DFT results

| Crystal | System | Theory | Remark | Result |
|---|---|---|---|---|
| a-SiO2 with an OH site density of 4.1 sites/nm² | reaction [C6H4N3]* + Ru(tmm)(CO)3 → [C6H4N3]Ru(tmm)(CO)2* + CO (Ru(tmm)(CO)3 = tricarbonyl(trimethylenemethane)ruthenium) at a full inhibitor layer of benzotriazole (bound by benzotriazole + OH* → C6H4N3* + H2O; 2.1 per nm²), supercell area of 1.45 nm² | optB88-vdW//r2SCAN+rVV10 | not checked against measurements; from a constrained structure, not a true saddle; one patch of a glass that a learned potential made; the slab has a lower form; the true top may be higher | ΔE‡ relative to the separated reactants 0.15 eV; ΔE‡ (from the adsorbed state) 1.20 eV |
| a-Al2O3 with an OH site density of 7.2 sites/nm² | reaction O-H* + RuCpEt(CO)2 → O-Ru(C5H5)(CO)2* + C2H6 (RuCpEt(CO)2 = dicarbonyl(cyclopentadienyl)(ethyl)ruthenium), supercell area of 1.11 nm² | rev-vdW-DF2//r2SCAN+rVV10 | r2SCAN+rVV10 missed its lab check on barriers; one patch of a glass that a learned potential made; the saddle may be that of another motion; the slab has a lower form | ΔE‡ relative to the separated reactants 0.87 eV |
| amorphous Si3N4 with 4.3 NH2 and 4.3 NH per nm² | reaction Mo(CO)6 → Mo(CO)5* + CO at a full inhibitor layer of benzotriazole (bound by benzotriazole + NH2* → C6H4N3* + NH3; 3.4 per nm²), less one molecule per cell,, 1.16 nm² cell | rev-vdW-DF2//r2SCAN+rVV10 | not checked against measurements; its edge-sharing tetrahedra may be unusually reactive; one patch of a glass that a learned potential made; the slab has a lower form | ΔE‡ relative to the separated reactants 1.09 eV; ΔE‡ (from the adsorbed state) 1.63 eV; transition-state energy difference between the inhibited and uninhibited surfaces (inhibited − uninhibited, each at its best site) 0.43 eV; ΔE_rxn (separated reactants → adsorbed products) 0.81 eV; E(separated products) − E(separated reactants) 0.43 eV |
| bare ruthenium(0001) | reaction Ru(EtCp)(dmpd) → C14H19Ru* + H* (by C-H scission; Ru(EtCp)(dmpd) = (2,4-dimethylpentadienyl)(ethylcyclopentadienyl)ruthenium) at a full inhibitor layer of (dimethylamino)trimethylsilane (bound by SiMe3(NMe2) → SiC5H14N* + ½ H2; 1.9 per nm²), less one molecule per cell,, supercell area of 1.57 nm² | rev-vdW-DF2//r2SCAN+rVV10 | not checked against measurements; an unconfirmed saddle | ΔE‡ relative to the separated reactants -1.04 eV; ΔE‡ (from the adsorbed state) 0.05 eV; transition-state energy difference between the inhibited and uninhibited surfaces (inhibited − uninhibited, each at its best site) 0.12 eV |